Simulation summary

Crystal, Case, Functional, Remark, Result
asymmetric 21.8° grain boundary (1 -5 3)/(1 -17 5) (Σ21) in bcc W, -, PBEsol with spin–orbit coupling + Landauer transport, the same calculation in r2SCAN missed its lab check; may not be converged, Sharvin-corrected specific resistance 1.52 fΩ m²; mean electron reflectivity seen from the (1 -5 3) grain 54.0 %; mean electron reflectivity seen from the (1 -17 5) grain 55.5 %; G/A (Landauer) 0.3596 ×10¹⁵ S/m²
the hcp Ru(0001) / 3.5 H atoms per nm² / hcp Ru(0001) junction, "listed from the bottom up, close-packed rows parallel", LAK + Landauer transport, the same calculation in r2SCAN missed its lab check on sharp joins of pure metals; an idealized interface, Sharvin-corrected specific resistance 0.0364 fΩ m²; mean electron reflectivity 5.81 %; G/A (Landauer) 1.596 ×10¹⁵ S/m²
fcc Ir(111) leads across roughly 10 Å of liquid-quenched Ti3SiN4, "lowest total energy of 3 small trial structures, bottom layer first, close-packed directions parallel, both leads aligned with one another", LAK + Landauer transport, the same calculation in r2SCAN missed its lab check on sharp joins of pure metals; a learned potential made the glass; the film has at least partly crystallized, Sharvin-corrected specific resistance 14.3 fΩ m²; mean electron reflectivity 96.4 %; G/A (Landauer) 0.06738 ×10¹⁵ S/m²
(11-26)[1-100] symmetric tilt grain boundary of hcp Hf, -, r2SCAN + Landauer transport, this method missed its lab check; a lower structure may exist, Sharvin-corrected specific resistance 1.57 fΩ m²; mean electron reflectivity 47.2 %; G/A (Landauer) 0.3006 ×10¹⁵ S/m²